Simulation summary

a 4-atom Bi cluster on W(110), with half a layer of O in threefold hollows (2×1) (unreacted with the surface) was studied in r²SCAN+rVV10 (remark: this method missed its lab check; a larger cell may hold a lower, longer shape; the flat form isn't level), where its heaped or upright minus flat-lying energy difference equals 0.88 eV. a 6-atom Nb cluster on graphene (unreacted with the surface) was studied in rev-vdW-DF2 (remark: the same calculation in r2SCAN+rVV10 missed its lab check), where its heaped or upright minus flat-lying energy difference equals -2.33 eV. a 3-atom Fe cluster on bare RuO2(110) (unreacted with the surface) was studied in r²SCAN+rVV10 (remark: this method missed its lab check; rests on an intact structure that is metastable against reacting with the surface; the slab's magnetism may be an artefact), where its heaped or upright minus flat-lying energy difference equals 1.97 eV. a 6-atom Mo cluster on bare hexagonal La2O3(0001) (unreacted with the surface) was studied in r²SCAN+rVV10 (remark: this method missed its lab check; the flat form isn't level), where its heaped or upright minus flat-lying energy difference equals -0.51 eV. a 2-atom Mo cluster on monolayer MoTe2 (unreacted with the surface) was studied in HSE06+D3(BJ)//r²SCAN+rVV10 (remark: the same calculation in r2SCAN+rVV10 missed its lab check; the cluster lies on the sheet's other side; rests on an intact structure that is metastable against reacting with the surface), where its heaped or upright minus flat-lying energy difference equals -0.85 eV.